[PBEsol ΔSCF on r²SCAN+rVV10 geometries] Ir(111) with a quarter monolayer of O adsorbed at fcc hollows in a (2×2) pattern, Cl atom (bonded to Si; one of 2 alike) of intact adsorbed SiH2Cl2, 0.98 nm⁻² coverage (remark: its lab check passed, but had no case like this; at best metastable, as a reacted form is lower): Fermi-referenced Cl 2p3/2 XPS binding energy calibrated to a single measured peak = 199.66 eV
[r²SCAN with HSE06 band edges] B-O₅Ta₂, Crᵢ (remark: a lower state may be missing; less sure for a partly filled d or f shell; a charge may not be stable; the host's gap is unsure): (+3/+2) charge transition level above the VBM = 3.99 eV, (+3/+2) charge transition level below the CBM = 0.75 eV, (+2/+1) charge transition level above the VBM = 4.08 eV, (+2/+1) charge transition level below the CBM = 0.66 eV, (+1/0) charge transition level above the VBM = 4.25 eV, donor ionization energy (+1/0) = 0.49 eV